Simulation summary

According to HSE06, the (112̄0) InV₄C₂As surface [P6̄m2] (4.5 Å film) has a computed band-gap energy of 0.00 eV. At the PBEsol level, the (100) Mg₅STe₄ surface [I4̄m2] (6.7 Å film) (remark: doubtful: the cells may differ in a second way, such as a distortion that only some of them made, so their differences needn't come from the stated change) shows a computed band-gap energy of 2.09 eV.